r²SCAN+rVV10 run on CF2 adsorbed on Si(100)-(2×1), with one Cl on each dimer atom, coverage 0.85 per nm², intact (remark: at best metastable, as a reacted form is lower in r2SCAN+rVV10) finished: net Bader charge on the adsorbate = -0.01 e, vacuum level shift on adsorption = 0.01 eV
harmonic transition-state theory on rev-vdW-DF2 run on the reaction CH2CHCHO* → CHCHCHO* + H* on Cu(111) (remark: this method missed its lab check on barriers) finished: log10 of the forward rate constant in s⁻¹ (200 °C) = 1.3, log10 of the forward rate constant in s⁻¹ (300 °C) = 3.4, log10 of the forward rate constant in s⁻¹ (400 °C) = 4.9, log10 of the backward rate constant in s⁻¹ (300 °C, per site at unit coverages) = 7.0, log10 of the reaction probability per collision from the gas (300 °C) = -7.6
r²SCAN+rVV10 run on a-SiO2 with 4.1 surface OH sites per nm², band of the bend of SiH bonded to two Cl and O (mixed with the skeletal bend at SiH bonded to two Cl and O; the higher in wavenumber of 2 such; one mode per cell) at the reacting site after the step O-H* + SiHCl3 → O-SiHCl2* + HCl, 1.5 nm² cell (remark: not checked against measurements; one small patch, and a learned potential made the glass; the product may have lower forms) finished: infrared intensity (per cell, field normal to the surface) = 1.9 km/mol
ωB97M-V//ωB97X-D3(BJ) run on gas-phase oxidative addition Ru(chd)(CO)2 + NH3 → RuH(NH2)(chd)(CO)2, chd: 1,3-cyclohexadiene (remark: this method missed its lab check on transition metals' reaction enthalpies) finished: reaction enthalpy at 298 K = 24.0 kJ/mol, Gibbs energy of reaction at 100 °C and 1 bar = 78.5 kJ/mol, Gibbs energy of reaction at 200 °C and 1 bar = 93.2 kJ/mol, Gibbs energy of reaction at 300 °C and 1 bar = 107.7 kJ/mol, Gibbs energy of reaction at 400 °C and 1 bar = 122.0 kJ/mol
r²SCAN+rVV10 with HSE06 band edges run on AlSb, Co(i) defect (remark: a lower state may be missing; such peaks were too low in GaN) finished: emission peak if radiative (hole capture at charge 0) = 1.12 eV
B3LYP-D4/C-PCM with no outer waters run on aqueous [Co(H2O)6]³⁺, octahedral, singlet finished: highest harmonic wavenumber = 3750 cm-1
transition-state theory on r²SCAN+rVV10 run on a-Si3N4 with an areal density of 4.3 per nm² for NH2 and 4.3 per nm² for NH, (dimethylamino)trimethylsilane adsorbed, 1.16 nm² cell, gas at 10 Pa (remark: not checked against measurements; one patch of a glass that a learned potential made; the slab has a lower form) finished: log10 of the equilibrium fractional coverage by the intact molecule, ignoring reactions (250 °C) = -7.7
r²SCAN+rVV10 run on wurtzite Al0.75Sc0.25N with Ga on 8.33% of the cation sites, stress-free, one quasi-random Al32Sc12Ga4N48 cell, single domain finished: clamped-ion piezoelectric constant e33 = -0.55 C/m², internal-strain part of the piezoelectric constant e33 = 2.67 C/m², clamped-ion elastic constant C33 = 390 GPa
r²SCAN+rVV10 run on wurtzite AlN with Zn on 8.33% of the cation sites and Hf on 8.33% of the cation sites, (0001) film at +3% biaxial strain, one quasi-random Al40Zn4Hf4N48 cell finished: mean Born effective charge of N (perpendicular to c) = -2.60 e, mean Born effective charge of N (along c) = -2.86 e
scalar-relativistic r²SCAN run on two-atom system of uncharged Mn and Fe in free space, lowest electronic state found, spin-unrestricted finished: expectation value of S² (1.1 Å apart) = 3.76, expectation value of S² (1.2 Å apart) = 3.77, expectation value of S² (1.3 Å apart) = 3.77, expectation value of S² (1.4 Å apart) = 3.82, expectation value of S² (1.5 Å apart) = 3.83, expectation value of S² (1.6 Å apart) = 4.92
r²SCAN+rVV10 run on 4H-SiC(0001), with one H on each top Si atom, after adsorbing 1.0 O per nm², 0.98 nm² cell (remark: on the hexagonally stacked one of this polytype's two terraces) finished: mean Bader charge before the modification (surface Si bonded to 1 O of the added atoms) = 2.87 e, mean Bader charge after the modification (surface Si bonded to 1 O of the added atoms) = 3.03 e, mean length of the intact back bonds to C before the modification (surface Si bonded to 1 O of the added atoms) = 1.879 Å, mean length of the intact back bonds to C after the modification (surface Si bonded to 1 O of the added atoms) = 1.874 Å
HSE06 hybrid DFT run on two-Si-backed N dangling-bond trap near the Si2N2O-on-Si(001) interface, 3.2 Å into the amorphous Si2N2O from interface 2 (remark: one site in one model; shallow levels aren't counted) finished: stable charge across the gap of Si = -1 e
r²SCAN+rVV10 with HSE06 band edges run on cubic ordered In0.75Al0.25As (space group P-43m, #215), W(i) defect, an ordered alloy (remark: a lower state may be missing) finished: lowest stable charge = 0.00 e
r²SCAN with semicore states run on amorphous In-Ga-Zn-O (In:Ga:Zn = 3:1:1), Ga atom (bonded to 4 O at 1.78 to 1.96 Å), defect-free, quenched sample 3 (remark: such values missed their lab check; a learned potential made the glass) finished: quadrupole coupling C_Q of ⁷¹Ga = 26.3 MHz
PBEsol ΔSCF on r²SCAN+rVV10 geometries run on clean Al(111), Cl atom (bonded to B, and to Al of the surface; one of 2 alike) of intact adsorbed BCl3, coverage 0.91 per nm² (remark: not checked against measurements) finished: core-level Cl 2p3/2 binding-energy shift (relative to Cl bonded to B in gaseous BCl3, after adding the adsorbate-free surface's work function) = -3.28 eV
PBE0-D3(BJ)//ωB97X-D3(BJ) run on gas-phase electron-impact dissociative ionization e + SnF(NH2) → Sn(NH2)⁺ + F + 2e (remark: not checked against measurements) finished: thermochemical threshold energy at 0 K = 11.73 eV